Computed values

Within r2SCAN, an O atom (bonded to 2 In, 1 Ga and 1 Zn; 2.87 Å from the defect) at interstitial H (charge +1; as a hydroxyl; nearest metals Ga at 2.5 Å, Ga at 2.5 Å, In at 2.7 Å, In at 2.7 Å and In at 3.0 Å) in melt-quenched amorphous InGaZnO4 (quench rate 3 K/ps) (remark: such values missed their lab check; a learned potential made the glass) is found to have a ¹⁷O quadrupole coupling constant (C_Q) of 2.55 MHz and an asymmetry parameter η of the electric field gradient tensor of 0.70.